reaction HCOOH* → HCO* + OH* on Ru(0001) precovered with 1.3 (EtCp) per nm², 1.59 nm² cell | rev-vdW-DF2 | length of the breaking C-O bond in the transition state 1.94 Å | imaginary frequency of the transition state (magnitude, rigid slab) 276 cm⁻¹ | net QTAIM charge on the adsorbate in the transition state -0.80 e | ZPE difference between transition state and initial state -0.04 eV
reduced-density amorphous InGaZnO<sub>4</sub> (ρ = 5.53 g cm⁻³), O vacancy (charge +2) | r2SCAN meta-GGA (remark: not checked against measurements; a learned potential made the glass; without the cell's charged background, about 0.2 eV higher per unit of positive charge; with the core hole its sign may differ; some sites include a lasting rearrangement of the glass) | O 1s core-level shift ΔE<sub>B</sub> in the initial-state approximation, averaged over all O within 4 Å of the defect and referenced to those atoms without the defect (mean value for 32 sites) 0.20 eV | initial-state ΔE<sub>B</sub>(O 1s) (mean for the defect's O neighbors within 4 Å, referenced to the same atoms in the defect-free cell, lowest of 32 sites) -0.04 eV | maximum over 32 defect sites of the mean initial-state O 1s core-level binding-energy shift of O atoms within 4 Å of the defect, relative to the same atoms without the defect 0.57 eV
the aqueous equilibrium [PtCl2(OH)2(H2O)2] ⇌ [PtCl2(OH)3(H2O)]⁻ + H⁺ | r2SCAN-D4/SMD//B3LYP-D4 with 12 explicit outer waters (remark: the same calculation in ωB97M-V/SMD missed its lab check; the method's mean absolute error on like measurements is 2.6 log units) | acid ionization constant (pK_a) at 25 °C 1.1
face-centered cubic Ir, Cu<sub>Ir</sub> center | DFT (PBEsol) (remark: this method missed its lab check) | relaxation volume ΔV<sub>rel</sub> -1.9 Å³ | formation energy sensitivity to equibiaxial tensile strain in the (111) plane, ∂E<sub>form</sub>/∂ε 68 meV/% | ∂E<sub>form</sub>/∂ε for [100] uniaxial loading with free lateral relaxation, tensile strain positive 20 meV/%
β-Si<sub>3</sub>N<sub>4</sub>(0001) with 6.0 NH<sub>2</sub>/nm² and 6.0 NH/nm², band of the symmetric N-H stretch of hydrogen-bonded NH2 bonded to Si (one mode per cell) at the reacting site before the step N-MoF5* + NH3 → N-MoF4(NH2)* + HF (earlier: MoF6 binds at N-H and loses F as HF; one surface proton had also moved), 1.5 nm² cell | rev-vdW-DF2 (remark: not checked against measurements) | infrared intensity per cell for polarization perpendicular to the surface 2.5 km/mol
free pair of neutral sodium and potassium atoms, lowest electronic state found, spin-unrestricted | scalar-relativistic r2SCAN (remark: spin-contaminated, so the true ground state's may differ) | net number of unpaired electrons at 0.45 Å 2
Ruddlesden-Popper-type Sr<sub>2</sub>TiO<sub>4</sub>, (001) film at +2% biaxial strain, space group I4/mmm, the ideal Ruddlesden-Popper cell's axes a ≤ b, single domain at 0 K and fixed strain | r2SCAN+rVV10 with PBEsol's Born charges and ε∞ (remark: this method missed its lab check; functionals disagree on whether it's polar) | smallest eigenvalue of the static dielectric tensor 17.2 | median eigenvalue of the static permittivity tensor ε<sub>s</sub> 2040 | maximum static dielectric eigenvalue ε<sub>max</sub> 2040
solid [Ga(acac)3] complex, molecular crystal, space group P21/c, 4 formula units per primitive cell, hypothetical packing copied from the Al analogue | r2SCAN-D4//rev-vdW-DF2 (remark: the same calculation in rev-vdW-DF2 missed its lab check on differences between like compounds) | static-lattice sublimation energy 135.7 kJ mol⁻¹ | heat of sublimation at 298 K 130.6 kJ mol⁻¹ | static sublimation energy (D4 dispersion term only) 81.7 kJ mol⁻¹
NH2 adsorbed on bare CoSi2(111), ending in a Si-Co-Si trilayer, coverage 0.91 per nm², intact | r2SCAN+rVV10 | Q<sub>Bader</sub>(adsorbate), net -0.65 e | change in work function on adsorption (ΔΦ) -0.59 eV | adsorbate spin magnetic moment from Hirshfeld partitioning (absolute value) 0.00 Bohr magnetons
gaseous GeMe2(tBu), name: (tert-butyl)dimethylgermanium | ωB97X-D3(BJ) | q<sub>Hirshfeld</sub>(Ge) 0.27 e | Hirshfeld partial charge on each Me ligand -0.10 e | Hirshfeld partial charge of the t-Bu group -0.08 e | Hirshfeld spin population on the Ge atom 0.72 | Hirshfeld spin population of each methyl group bound to the central atom 0.08 | Hirshfeld spin population on the tert-butyl ligand 0.11
gaseous MoCl(CO)3⁺, cation of: tricarbonylchloromolybdenum | ωB97M-V//ωB97X-D3(BJ) | lowest-energy spin multiplicity 3
the gas-phase reaction [Mg(iBu)2]2 → 2 Mg(iBu)2 | ωB97M(2)//PBE0-D3(BJ) (remark: not checked against measurements) | enthalpy of dissociation at 298 K 99.6 kJ mol⁻¹
surface reaction MoI<sub>2</sub>_ads → MoI_ads + I_ads on single-crystal Mo(321) | r2SCAN+rVV10//rev-vdW-DF2 (remark: this method puts whole depositions too far uphill) | energy of reaction with all species adsorbed separately 0.05 eV
clean Cu(110), reaction Hf(NMe2)4 → Hf(NMe2)3* + NMe2* (Hf(NMe2)4 = tetrakis(dimethylamido)hafnium) at a full inhibitor layer of butanethiol (bound by BuSH → C4H9S* + ½ H2; 5.6 per nm²), 1.08 nm² cell, gas at 10 Pa | transition-state theory on optB88-vdW//r2SCAN+rVV10 (remark: not checked against measurements; a surface atom is drawn up, over an unknown barrier; from a constrained structure, not a true saddle; the inhibitors move aside, over an unknown barrier; with estimated vibrations) | common logarithm of the forward reaction rate coefficient (per second, from the adsorbed state) at 250 °C -30.5
Ge in place of one Sc atom 2.6 Å below the Sc-terminated ScSi(010) surface, axes c < a < b | rev-vdW-DF2 (remark: run without spin, though it may be magnetic) | height of Ge relative to the top atomic plane of the clean surface -2.88 Å | off-site relaxation distance of germanium 0.25 Å | shortest Ge–Si distance 2.61 Å | Ge Bader charge -0.14 e | greatest distance moved by a host atom 0.17 Å
amorphous Al2O3 with 7.2 OH per nm², reaction MoCl5 → MoCl4* + Cl* at a full inhibitor layer of methanesulfonic acid (bound by MeSO3H + OH* → CH3SO3* + H2O; 3.6 per nm²), less one molecule per cell,, 1.11 nm² cell | optB88-vdW//r2SCAN+rVV10 (remark: not checked against measurements; one patch of a glass that a learned potential made; the slab has a lower form) | reaction energy with the products still adsorbed, referenced to the separated reactants -1.55 eV
monoclinic HfO2 [P21/c], Au on Hf's site, net spin 1 μB at charge 0 and 0 μB at charge -1 | HSE06 hybrid DFT (remark: one charge is never the lowest (negative U); such values missed their lab check) | energy of the effective phonon mode at charge 0, 1D configuration coordinate for the 0/-1 transition 27 meV | lattice relaxation energy in charge state -1, starting from the relaxed structure of charge state 0 1.46 eV | S (q = -1, from the q = 0 geometry) 43 | energy of the effective phonon mode at charge -1, 1D configuration coordinate for the 0/-1 transition 30 meV | PL FWHM (0 K, electron capture, initial charge 0) 0.58 eV
a-Si<sub>2</sub>N<sub>2</sub>O surface with 1.7 NH<sub>2</sub> nm⁻², 3.4 OH nm⁻² and 3.4 NH nm⁻², reaction N-H* + PH3 → N-PH2* + H2, 1.18 nm² cell | r2SCAN+rVV10 (remark: its edge-sharing tetrahedra may be unusually reactive; one patch of a glass that a learned potential made; the slab has a lower form) | interatomic distance across the newly formed P–N bond in the relaxed product 1.71 Å
free pair of neutral krypton and molybdenum atoms, lowest electronic state found, spin-unrestricted | scalar-relativistic r2SCAN | net number of unpaired electrons at 0.7 Å 2 | net number of unpaired electrons at 0.8 Å 2 | net number of unpaired electrons at 0.9 Å 2 | net number of unpaired electrons at 1 Å 2 | net number of unpaired electrons at 1.1 Å 2 | net number of unpaired electrons at 1.2 Å 0.00
the 180° domain wall on (11-20) in wurtzite Al0.750Sc0.125B0.125N, the armchair inversion boundary, one random arrangement of 240 sites | PBEsol on r2SCAN+rVV10 geometries (remark: not checked against measurements) | E<sub>DW</sub> 199 mJ/m² | mean domain-wall motion barrier (rigid planar wall, one step) 159 mJ/m²
SiMe4 adsorbed on amorphous SiO2 with 4.1 OH per nm², coverage 0.69 per nm², intact | r2SCAN+rVV10 (remark: one small patch, and a learned potential made the glass; the surface is metastable, as it has a lower form) | minimum nonbonded C(ads)···H(surf) distance 2.15 Å | largest Δd(Si-C) on adsorption 0.014 Å
amorphous In-Ga-Zn oxide (In:Ga:Zn = 3:1:1), O atom (bonded to 4 In; 2.83 Å from the defect) at an O vacancy (charge 0; the missing O was bonded to 3 In; nearest metals In at 1.7 Å, In at 2.0 Å, In at 2.6 Å, Zn at 3.3 Å and In at 3.6 Å) | r2SCAN meta-GGA (remark: such values missed their lab check; a learned potential made the glass) | nuclear quadrupole coupling constant C_Q of ¹⁷O 3.58 MHz | asymmetry η<sub>Q</sub> of the quadrupole coupling tensor 0.17
a shorted capacitor of wurtzite Al0.67Sc0.33N (0001) between Pt(111) electrodes, 6 cation planes thick, ordered alloy with zigzag chains of the rarer cation, fcc Pt strained to fit the film, abrupt single-domain model | TASK on r2SCAN+rVV10 geometries (remark: the same calculation in r2SCAN+rVV10 missed its lab check; the film is so thin that its interfaces distort its middle; includes any change in the interface's bonding) | n-type SBH difference between polarization states (away from minus toward the electrode) -0.22 eV
Pca2₁ Hf<sub>0.5</sub>Zr<sub>0.5</sub>O<sub>2</sub> with 12.5% Bi on cation sites, compensated by vacancies on 3.12% of O sites, stress-free, one quasi-random Hf14Zr14Bi4O62 cell | DFT (PBEsol) (remark: not checked against measurements) | bulk modulus (Voigt–Reuss–Hill average) 165 GPa | shear modulus (Voigt–Reuss–Hill average) 76 GPa